[rev-vdW-DF2] surface-bound SiCl2F on silicon-terminated C54-TiSi2(111): q_ads (Bader) = -0.51 e, change in work function due to adsorption of one adsorbate per 1.36 nm² = 0.67 eV, highest harmonic wavenumber of the adsorbate = 787 cm⁻¹
[r2SCAN+rVV10] bare Cu(111) surface, MoO2Cl2 adsorbed on a full inhibitor layer of ethanol (bound by EtOH → C2H5O* + ½ H2; 4.7 per nm²), less one molecule per cell,, 1.48 nm² cell (remark: not checked against measurements; a better pose may have been missed; the inhibitors move aside, over an unknown barrier): non-dissociative adsorption energy (negative if bound) = -1.88 eV
[r2SCAN meta-GGA] H segregated at the Σ5 (210)[001] symmetric tilt grain boundary in bcc Mo, one solute atom per 0.89 nm² (remark: this method missed its lab check): min E_seg vs. interstitial solute in bulk Mo (E_seg < 0: segregation favored) = -0.89 eV
[r2SCAN+rVV10] Si(100)-(2×1), with one H on each dimer atom, etch step (*Si)2(*SiH)SnH + F2(g) → (*Si)(*SiH)SnHF + *SiF (F2 breaking the Sn-Si back bond; Sn in place of the reacting Si atom), 1.18 nm² cell: outward surface dipole change per cell from before to after the step, with any gas-phase product removed = -0.17 e Å
[HSE06 ΔSCF on r2SCAN geometries] low-density a-InGaZnO4 (ρ = 5.53 g/cm³), Ga atom (neighbours O at 1.83, 1.87, 1.88 and 2.34 Å; H at 1.69 Å; nearest metal Ga at 2.93 Å; 1.69 Å from the defect) at an O vacancy holding one H (charge +1; as H on metal; the missing O was bonded to 1 In, 1 Ga and 2 Zn; nearest metals Ga at 1.9 Å, Zn at 2.0 Å, In at 2.3 Å, Zn at 2.6 Å and Ga at 3.5 Å) (remark: not checked against measurements; a learned potential made the glass; without the cell's charged background, about 0.2 eV higher per unit of positive charge): ΔEB(Ga 2p) with respect to the pristine-film Ga average = 0.40 eV
[ωB97M(2)//PBE0-D3(BJ)] gas-phase reaction GeMe3(NHMe) → GeHMe3 + HN=CH2 (remark: not checked against measurements): reaction enthalpy ΔHr at T = 298 K = 117.7 kJ mol⁻¹
[DD-RSH-CAM] rutile TiO2 (#136), titanium-site gallium (Ga_Ti) (remark: this method missed its lab check): donor level (+/0) above Ev = 0.59 eV, donor level (+/0) below Ec = 3.49 eV, acceptor level (0/−) above Ev = 0.93 eV, acceptor level (0/−) below Ec = 3.16 eV
[r2SCAN on HSE06 geometries] α-quartz SiO2, hydrogen–oxygen defect pair (H_i–O_i), charge 0, spin 1/2, about C1 symmetry, nucleus: O with 2 Si at 1.60 to 1.61 Å, 2.32 Å from the atom with the most spin (remark: in a test radical the isotropic part was over 25% off the all-electron value): Fermi contact hyperfine coupling a_iso of ¹⁷O = -35.7 MHz, electron–nuclear dipolar coupling constant T for ¹⁷O (A∥ = A_iso + 2T) = -13.2 MHz
[HSE06-D3(BJ)//r2SCAN+rVV10] hydroxylated monoclinic HfO2(-111), with 2.3 terminal OH and 2.3 bridging OH per nm², reaction O-Hf(NMe2)3* + H2O → O-Hf(NMe2)2(OH)* + HNMe2 (co-reactant's ligand exchange; following O-H* + Hf(NMe2)4 → O-Hf(NMe2)3* + HNMe2; the grafted Hf is bonded to two O of the surface), 1.31 nm² cell (remark: r2SCAN+rVV10 missed its lab check on barriers; the barrier may be largely the molecule's release from another site): ΔE‡ (from the adsorbed state) = 1.45 eV, ETS relative to separated reactants = 0.19 eV, reverse barrier from the adsorbed products = 1.08 eV
[r2SCAN meta-GGA] Mg-doped monoclinic ZrO2 (P21/c) with Mg on 3.12% of cation sites and charge-compensating vacancies on 1.56% of O sites, clamped to the polar phase's (001) plane at 0% biaxial strain, in its own lowest orientation, one quasi-random Zr31MgO63 cell (remark: not checked against measurements): pseudocubic short-axis length = 5.070 Å, intermediate pseudocubic lattice parameter = 5.277 Å, long-axis lattice parameter of the pseudocubic cell = 5.314 Å
[r2SCAN+rVV10] one Ir atom on a perfect GaS monolayer without a substrate, at the transition state for passing through: perpendicular distance from the mid-plane of the sheet = 1.40 Å, q_Bader(Ir) = -0.31 e, m_Hirshfeld(Ir) = 0.43 μ_B, net magnetic moment (spin) = 1 μ_B, d_min(Ir–Ga) = 2.30 Å, d_min(Ir–S) = 2.31 Å
[r2SCAN meta-GGA] PtAl2 (#225), platinum–aluminum divacancy (remark: not checked against measurements): migration volume ΔVm = -7.6 Å3, ν0 (Vineyard) = 64 THz, magnitude of the imaginary frequency at the saddle point = 1.0 THz
[rev-vdW-DF2//r2SCAN+rVV10] clean Si(001)-(2×1) with one P atom in the nearest equivalent top-layer site not bonded to the reaction site, reaction AsH3(g) → AsH2* + H* (dissociative adsorption) at the two atoms of one dimer (bare Si and bare Si), 2.36 nm² cell (remark: not checked against measurements): reaction energy relative to the separated reactants = -2.33 eV
[ωB97X-D3(BJ)] gaseous SnO⁺, doublet, cation of: tin monoxide: ZPVE = 0.041 eV, harmonic vibrational wavenumber = 664 cm⁻¹
[r2SCAN+rVV10//rev-vdW-DF2] CH3N* dissociation to CH3* + N* at the (10-11) surface of ruthenium (remark: the same calculation in rev-vdW-DF2 missed its lab check): intrinsic activation energy of the surface step, from the adsorbed reactant = 1.72 eV
[DFT (PBEsol)] diamond (C), zinc interstitial (Zn_i), neutral (remark: from a small supercell, whose images affect the defect strongly): shortest Zn–C interatomic distance = 1.71 Å, bond-stretching force constant k between Zn and its nearest C neighbor = 28.5 eV/Å², 2nd shortest Zn-C interatomic distance around Zn = 1.73 Å, radial Zn–C force constant kr (2nd closest neighbouring C atom) = 29.4 eV/Å², Zn–C distance (3rd to 4th nearest C atoms) = 1.79 Å, Zn–C bond-stretching force constant k (3rd–4th closest C atoms) = 21.7 eV/Å²
[rev-vdW-DF2] the reaction Ta(NH3)F5* → TaF5* + NH3* on N-terminated ε-TaN(10-11) (remark: this method missed its lab check; the barrier may be far too high, as the path may not begin at the reactant's lowest pose): intrinsic activation energy of the surface step, from the adsorbed reactant = 1.33 eV
[DFT (PBEsol)] c-BN, boron-site indium (In_B), neutral (remark: from a small supercell, whose images affect the defect strongly): separation between the indium atom and each of its 4 nearest nitrogen atoms = 1.90 Å, stretching force constant between indium and each of its 4 nearest nitrogen atoms = 26.4 eV/Å²
[r2SCAN ΔSCF on r2SCAN+rVV10 geometries] pristine Co(0001), surface Co atom (bonded to 9 Co, and to 2 C and Mo of the adsorbate; 0.2 Å above the adsorbate-free surface's top heavy atom) beside intact adsorbed Mo(CO)6, coverage 1.19 per nm² (remark: its lab check passed, but had no case like this; at best metastable, as a reacted form is lower; about the mean of a spin-split line): ΔBE(Co 2p3/2) vs. the substrate peak = -0.14 eV, Co 2p3/2 CLS in the initial-state approximation, relative to the substrate peak = -0.21 eV, final-state term of ΔEB(Co 2p3/2) relative to the substrate peak = 0.07 eV
[r2SCAN+rVV10] RuCpEt(CO)2 adsorbed on hydroxylated monoclinic ZrO2(-111), with 4.5 bridging OH per nm², coverage 0.75 per nm², intact: adsorbate net charge from Bader analysis = -0.01 e, adsorbate-induced shift of the vacuum level = -0.77 eV
[r2SCAN+rVV10] lone Ir adatom on stepped Rh(111) at the B step (triangular microfacet) (remark: the adatom is metastable, as it's lower once it enters or rearranges the surface; the slab's magnetism may be an artefact): step attachment energy at the ascending step edge, relative to the terrace (negative if bound to the step) = -1.181 eV
[r2SCAN+rVV10] bare (0001) surface of α-Al2O3, O atom (bonded to C; one of 3 alike) of intact adsorbed W(CO)6, coverage 0.73 per nm²: length of the O–C bond = 1.14 Å, vertical position with respect to the top non-H surface atom prior to adsorption = 5.9 Å
[r2SCAN meta-GGA] amorphous 5:1:3 indium-gallium-zinc oxide, O atom (bonded to 4 In; 3.65 Å from the defect) at an O vacancy (charge +2; the missing O was bonded to 2 In and 2 Zn; nearest metals Zn at 2.3 Å, In at 2.6 Å, Zn at 2.8 Å, In at 2.8 Å and Ga at 3.1 Å) (remark: such values missed their lab check; a learned potential made the glass; includes a lasting rearrangement of the glass): nuclear quadrupole coupling constant C_Q of ¹⁷O = -1.18 MHz, EFG tensor asymmetry = 0.67
[HISS] interstitial H near the interface of SiO2 on Si0.75Ge0.25(001) strained to Si, 3.9 Å into the Si0.75Ge0.25 from interface 2, bonded to 2 Si at charge +1, bonded to 1 Si at charge -1 (remark: one site in one model; a metastable level in HSE06; the same calculation in HSE06 missed its lab check): thermodynamic charge transition level ε(+1/0) referenced to the Si0.75Ge0.25 valence band maximum = 0.81 eV, thermodynamic charge transition level ε(0/-1) referenced to the Si0.75Ge0.25 valence band maximum = 0.68 eV
[r2SCAN-D4/SMD//B3LYP-D4] the aqueous cleavage of the Si-O bond of Si(OSi(OH)3)(OH)2-OSi(OH)3 (a cluster model of SiO2) by H3PO4, 3 further explicit waters, etchant at 1 mol/L, associative path (remark: this method missed its lab check): G(reactant complex) − G(separated reactants) at 25 °C = -3.3 kJ mol⁻¹, ΔG_TS1 relative to the sum of the isolated reactants (Si–O bond making, T = 25 °C) = 54.4 kJ mol⁻¹, free energy of the adduct intermediate relative to the isolated reactants at 25 °C = 46.4 kJ mol⁻¹, G(TS2) − G(separated reactants) for Si–O bond breaking with H transfer at 25 °C = 52.6 kJ mol⁻¹, relative free energy of the product complex (PC) at 25 °C, with the sum of the isolated reactants set to zero = 7.9 kJ mol⁻¹
[HSE06 hybrid DFT] zinc-blende Si0.5Ge0.5, phosphorus–vacancy defect pair (P_Ge–V_Si), an ordered alloy, in its lowest form at each charge (remark: it may have changed its form; not checked against measurements): formation enthalpy change of the defect in charge state +1 with uniaxial loading along [110] to -1% strain, preferred orientation, Fermi energy at the valence-band edge = -97 meV
[rev-vdW-DF2//r2SCAN+rVV10] fluorinated monoclinic HfO2(-111) surface at a F coverage of 18.3 nm⁻², reaction Hf* + 4 F* + 4 SiCl4(g) → Hf vacancy + HfCl4(g) + 4 SiFCl3(g) at a top Hf atom (originally bonded to already come out onto the surface, 6.3 Å from its site, and has 6 F), in a rebuilt form of the surface, 1.31 nm² cell (remark: r2SCAN+rVV10 missed its lab check on which materials etch; the surface has many rebuilt forms, and lower ones may exist; the surface is metastable, as it has a lower form): overall reaction energy per removed atom = 1.17 eV
[r2SCAN meta-GGA] O at the coincidence interface of Ru(0001) with O-terminated α-quartz SiO2(0001), one solute atom per 0.82 nm², matched at 13:4 surface cells, rotated by 13.9°, SiO2 strained by -0.9% and -0.9% (remark: not checked against measurements; an idealized interface, with no sites tried inside the SiO2; the fracture surfaces are metastable; the bare oxygen-rich face may have a lower form): free surface segregation energy, bulk Ru interstitial site → Ru fracture surface (negative when surface-bound) = -4.31 eV
[rev-vdW-DF2//r2SCAN+rVV10] a-Si2N2O with NH2, OH and NH surface densities of 1.7, 3.4 and 3.4 nm⁻², reaction OH* + aniline → NHPh* + H2O, 1.18 nm² cell (remark: r2SCAN+rVV10 missed its lab check on barriers; its edge-sharing tetrahedra may be unusually reactive; one patch of a glass that a learned potential made; the slab has a lower form): barrier height measured from the adsorbed state = 1.66 eV, ETS relative to the separated reactants = 0.91 eV
[r2SCAN-D4//ωB97X-D3(BJ)] gas-phase dissociation SiEtF3 → SiF3 + C2H5 (remark: not checked against measurements): ΔE_diss(0 K) = 3.83 eV
[scalar-relativistic LDA] an isolated pair of neutral Na and Br atoms, lowest electronic state found, relative to the separate atoms (remark: not checked against measurements): interaction energy ΔE_int at 0.2 Å = 7388.5 eV, interaction energy ΔE_int at 0.25 Å = 4657.4 eV, interaction energy ΔE_int at 0.3 Å = 3052.0 eV, interaction energy ΔE_int at 0.35 Å = 2071.2 eV, interaction energy ΔE_int at 0.4 Å = 1454.1 eV, interaction energy ΔE_int at 0.45 Å = 1055.1 eV
[ωB97M-V without VV10//ωB97X-D3(BJ)] gaseous TiF(NMe2), name: (dimethylamido)fluorotitanium: permanent electric dipole moment = 3.31 D